{"compound": "TiMnTe4", "space_group": "P-3m1, trigonal", "system": "pressure: 0.5 GPa", "method": "DFT (r2SCAN)", "DOS within ~0.2 eV of EF [states/eV per atom]": 0.493, "spin polarisation of the electronic states near the Fermi level [%]": 52.19, "maximum site-projected spin moment [Bohr magnetons]": 3.603}
{"compound": "LaScSe2", "space_group": "R-3m, rhombohedral", "method": "MS-B86bl", "DOS within ~0.2 eV of EF [states/eV per atom]": 0.561, "average Fermi velocity [10⁵ m/s]": 5.621}